Computed values

Crystal & System & Method & Remark & Result \\
\hline
InGaZnO$_4$ (amorphous, low density, 4.75 g/cm³) & O atom (bonded to 1 In, 1 Ga and 1 Zn at 1.85 to 2.11 Å), quenched sample no. 1, free of defects & r2SCAN with semicore states & such values missed their lab check; a learned potential made the glass & quadrupole coupling C_Q of ¹⁷O 5.85 MHz \\
a-InGaZnO (In:Ga:Zn = 10:1:1) & O atom (bonded to 2 In and 1 Ga at 1.84 to 2.26 Å), quenched sample no. 4, free of defects & r2SCAN with semicore states & such values missed their lab check; a learned potential made the glass & quadrupole coupling C_Q of ¹⁷O 5.42 MHz \\
a-InGaZnO (In:Ga:Zn = 1:1:2) & O atom (bonded to 1 In, 1 Ga and 2 Zn; 2.43 Å from the defect) at an O vacancy (charge +2; the missing O was bonded to 2 In and 2 Zn; nearest metals In at 2.0 Å, Zn at 2.4 Å, In at 2.5 Å, Zn at 3.2 Å and Zn at 3.3 Å) & LAK on r2SCAN geometries & such values missed their lab check; a learned potential made the glass; includes a lasting rearrangement of the glass & quadrupole coupling C_Q of ¹⁷O -2.83 MHz \\
glassy In$_2$O$_3$ & O atom (bonded to 3 In; 3.92 Å from the defect) at interstitial H (charge -1; as H on metal; nearest metals In at 2.0 Å, In at 2.0 Å, In at 2.6 Å, In at 2.8 Å and In at 3.4 Å) & r2SCAN & such values missed their lab check; a learned potential made the glass; usually not the lowest form at this charge & quadrupole coupling C_Q of ¹⁷O 5.64 MHz; field-gradient asymmetry η 0.42 \\
amorphous In-Zn oxide (In:Zn = 1:3) & O atom (bonded to 4 Zn; 3.78 Å from the defect) at interstitial H (charge -1; as a hydroxyl; nearest metals In at 2.3 Å, Zn at 2.4 Å, Zn at 2.6 Å, In at 2.7 Å and Zn at 2.7 Å) & LAK on r2SCAN geometries & such values missed their lab check; a learned potential made the glass; it may ionize in a larger cell; metals trap two of the electrons, and in HSE06 such forms are almost never as stable as charge +1 & quadrupole coupling C_Q of ¹⁷O 5.23 MHz \\
amorphous In-Ga-Zn oxide (In:Ga:Zn = 3:1:1) & O atom (bonded to 3 In; 3.59 Å from the defect) at an O vacancy (charge 0; the missing O was bonded to 1 In and 2 Ga; nearest metals Ga at 1.6 Å, In at 1.7 Å, Ga at 2.4 Å, Zn at 2.6 Å and In at 3.4 Å) & r2SCAN & such values missed their lab check; a learned potential made the glass & quadrupole coupling C_Q of ¹⁷O 3.16 MHz; field-gradient asymmetry η 0.05 \\
amorphous In-Ga-Zn oxide (In:Ga:Zn = 1:3:2) & O atom (bonded to 1 In and 3 Zn at 2.02 to 2.10 Å), defect-free, quenched sample 4 & HSE06 on r2SCAN geometries & such values missed their lab check; a learned potential made the glass & quadrupole coupling C_Q of ¹⁷O -2.04 MHz \\
a-InGaZnO (In:Ga:Zn = 3:1:2) & O atom (bonded to 3 In and 1 Zn; 3.05 Å from the defect) at interstitial H (charge -1; as H on metal; nearest metals Zn at 1.7 Å, In at 1.9 Å, Ga at 2.4 Å, Zn at 3.2 Å and In at 3.3 Å) & r2SCAN & such values missed their lab check; a learned potential made the glass; usually not the lowest form at this charge & quadrupole coupling C_Q of ¹⁷O -1.83 MHz; field-gradient asymmetry η 0.30 \\
amorphous In-Zn oxide (In:Zn = 1:1) & O atom (bonded to 3 In; 2.57 Å from the defect) at an O vacancy (charge 0; the missing O was bonded to 4 In; nearest metals In at 1.7 Å, In at 2.2 Å, In at 2.3 Å, In at 2.6 Å and Zn at 3.1 Å) & r2SCAN & such values missed their lab check; a learned potential made the glass; includes a lasting rearrangement of the glass & quadrupole coupling C_Q of ¹⁷O 4.93 MHz; field-gradient asymmetry η 0.12 \\
a-InGaZnO (In:Ga:Zn = 2:1:1) & O atom (bonded to 4 In at 2.15 to 2.27 Å), quenched sample no. 7, free of defects & HSE06 on r2SCAN geometries & such values missed their lab check; a learned potential made the glass & quadrupole coupling C_Q of ¹⁷O -3.14 MHz \\
non-crystalline In-Ga oxide of metal composition In:Ga = 3:1 & O atom (bonded to 1 In and 2 Ga; 2.98 Å from the defect) at an O vacancy (charge +2; the missing O was bonded to 1 In and 2 Ga; nearest metals Ga at 2.0 Å, Ga at 2.1 Å, In at 2.2 Å, Ga at 3.2 Å and In at 3.2 Å) & HSE06 on r2SCAN geometries & such values missed their lab check; a learned potential made the glass; the sign means little, as η is near 1 & quadrupole coupling C_Q of ¹⁷O 4.85 MHz \\
a-InGaZnO (In:Ga:Zn = 1:3:6) & O atom (bonded to 2 Ga and 1 Zn; 2.78 Å from the defect) at interstitial H (charge -1; as H on metal; nearest metals Ga at 1.6 Å, In at 2.4 Å, Zn at 2.9 Å, Ga at 2.9 Å and Ga at 3.0 Å) & LAK on r2SCAN geometries & such values missed their lab check; a learned potential made the glass; usually not the lowest form at this charge & quadrupole coupling C_Q of ¹⁷O 4.94 MHz \\
amorphous In-Ga oxide (In:Ga = 2:1) & O atom (neighbours Ga at 1.79 Å (which has 4 O), Ga at 1.80 Å (4 O); 2.17 Å from the defect) at an O vacancy holding one H (charge +1; as H on metal; the missing O was bonded to 2 In and 1 Ga; nearest metals In at 1.9 Å, In at 2.1 Å, Ga at 2.6 Å, Ga at 3.1 Å and Ga at 3.3 Å) & HSE06 on r2SCAN geometries & such values missed their lab check; a learned potential made the glass; the sign means little, as η is near 1 & quadrupole coupling C_Q of ¹⁷O -4.90 MHz; field-gradient asymmetry η 0.97 \\
a-InGaZnO (In:Ga:Zn = 1:1:4) & O atom (bonded to 4 Zn; 3.77 Å from the defect) at an O vacancy holding two H (charge +2; as one H on metal and a hydroxyl; the missing O was bonded to 1 Ga and 2 Zn; nearest metals Ga at 1.8 Å, Zn at 1.9 Å, Zn at 2.9 Å, Ga at 3.3 Å and Zn at 3.4 Å) & r2SCAN & such values missed their lab check; a learned potential made the glass & quadrupole coupling C_Q of ¹⁷O 4.44 MHz; field-gradient asymmetry η 0.54 \\
amorphous In-Ga oxide (In:Ga = 1:1) & O atom (bonded to 1 In and 2 Ga; 3.95 Å from the defect) at interstitial H (charge +1; as a hydroxyl; nearest metals Ga at 2.4 Å, In at 2.7 Å, In at 2.8 Å, Ga at 3.1 Å and Ga at 3.3 Å) & HSE06 on r2SCAN geometries & such values missed their lab check; a learned potential made the glass & quadrupole coupling C_Q of ¹⁷O 4.11 MHz \\
a-InGaZnO (In:Ga:Zn = 2:1:3) & O atom (bonded to 2 In and 2 Zn at 1.94 to 2.28 Å), quenched sample no. 1, free of defects & r2SCAN with semicore states & such values missed their lab check; a learned potential made the glass & quadrupole coupling C_Q of ¹⁷O 1.55 MHz \\